DFT results

Q: What does LDA give for P_{As} in a sheet of GeAsSe (1 in 12)?
A: The electron affinity is 4.25 eV.

Task: estimate the HSE result for the (100) surface of FrNa2AsS4 in I-42m (7.2 Å film).
Answer: electron affinity 2.71 eV

Task: estimate the r²SCAN result for a (001) film of Ce2S3 (about 8 Å thick).
Answer: electron affinity 3.58 eV

Q: What does v2-sregTM give for the (110) surface of BaSnNb2O8 in C2/m (10.0 Å film)?
A: The electron affinity is 2.64 eV.

Q: What does TASK give for a (001)-oriented surface of Sr2CrN3 in P-1, triclinic (12.1 Å film)?
A: The electron affinity is 1.34 eV.

Q: What does MS1 give for the (010) surface of MgBeCd2Te4 in Cm (11.0 Å film)?
A: The electron affinity is 3.37 eV.

Q: What does r2SCAN+rVV10 give for a (110)-oriented surface of Sr3PbTe4 in P4/mmm, tetragonal (16.4 Å film)?
A: The electron affinity is 3.00 eV.

Task: estimate the r²SCAN result for a (11-20)-oriented surface of K4ZnSb2 in R-3m, rhombohedral (8.9 Å film).
Answer: electron affinity 2.35 eV